[r²SCAN+U] CaNiH3BP2O10 (space group C2/c), (11-1) surface, ending in O over H (out of HO) and BO2, from the bulk band edges: ionization energy = 7.24 eV
[r²SCAN with HSE06 band edges] TlCd(NO2)3 (space group No. 146), O_i defect: number of unpaired spins in charge state +1 = 1, number of unpaired spins in charge state 0 = 0.00, number of unpaired spins in charge state -1 = 1, number of unpaired spins in charge state -2 = 0.00